Computed values

formula & space group & case & theory & remark & surface energy [J/m²] \\
\hline
KCeSe4 & P4/nbm & (100) surface, 9.4 Å film & r²SCAN & doubtful: it includes the strain energy of another functional's geometry & 0.52 \\
orthorhombic IrTa (100) & #51 & 20.6 Å slab & BLYP & doubtful: it includes the strain energy of another functional's geometry & 1.80 \\
rhombohedral ordered Hg$_{0.2}$Zn$_{0.8}$S$_{0.6}$Te$_{0.4}$ (11$\bar{2}$0) & #160 & 8.1 Å slab & GGA-PBEsol & - & 0.23 \\
Ni5CuAl4 & P4/mmm & (101) surface, 11.3 Å film & LDA & doubtful: it includes the strain energy of another functional's geometry & 2.71 \\
Y3Ir & Pnma & (100) surface, 3.6 Å film & TM & doubtful: it includes the strain energy of another functional's geometry & 1.48 \\
cubic GaInYLa (110) & #216 & 5.3 Å slab & optB88-vdW & doubtful: it includes the strain energy of another functional's geometry & 0.95 \\
tetragonal Ru$_3$WTi$_4$ (110) & #123 & 4.3 Å slab & PET-MAD-S 1.6 (machine-learned potential) & - & 2.61 \\
monoclinic Zn$_3$NiPt (010) & #15 & 13.6 Å slab & MACE-MPA-0 (machine-learned potential) & - & 0.90 \\
hexagonal Yb$_5$Si$_3$ (10$\bar{1}$1) & #193 & 11.9 Å slab & r²SCAN & doubtful & 1.01 \\
perovskite CuRbF$_3$ (100) & #140 & 5.9 Å slab & r²SCAN & - & 0.39 \\
Ta4W5 & I4/mmm & (101) surface, 6.1 Å film & HSE & doubtful: it includes the strain energy of another functional's geometry & 3.65 \\
tetragonal BiNbZr$_2$ (110) & #123 & 12.9 Å slab & r2SCAN+SOC & doubtful: it includes the strain energy of another functional's geometry & 1.27 \\